Simulation summary

Mg3Cu3In [R-3m] / HSE06 (remark: doubtful: it includes the strain energy of another functional's geometry) / enthalpy of formation -0.04 eV/atom
V2TiCN2 [P-3m1] / PBEsol / enthalpy of formation -1.21 eV/atom
AgAuSb4 [P2/m] / r²SCAN / enthalpy of formation 0.06 eV/atom
Cu2Ir2W3Mo [C222] / r²SCAN / enthalpy of formation 0.13 eV/atom